Computed values

In4Ir3 in No. 166 by DFT-LDA => DOS near E_F (about ±0.2 eV) 0.466 states/eV per atom
Hg2MgTe6Zn3 in No. 5, -1.6% equibiaxial strain in (001) by PET-OMAD-S (machine-learned potential) => volume per atom 30.6 Å³/atom